HSE06 hybrid DFT run on alpha-quartz silica in P3221, no. 154, hydrogen–fluorine defect pair (H_{i}–F_{i}), charge +1, spin 1/2, about C1 symmetry, nucleus: O with 2 Si at 1.60 to 1.63 Å, 2.45 Å from the atom with the most spin (remark: HSE06, which gave the structure, may spread the hole too far) finished: ¹⁷O Fermi contact term = -0.65 MHz, axial component of the ¹⁷O hyperfine tensor, (A∥ − A_iso)/2 = -11.9 MHz, oxygen-17 quadrupole coupling constant (QCC) = -4.97 MHz, EFG asymmetry (Vxx − Vyy)/Vzz = 0.61, atomic spin population (Voronoi partitioning) = 0.063 electrons, s contribution to the site's PAW-sphere spin magnetisation = 0.001 electrons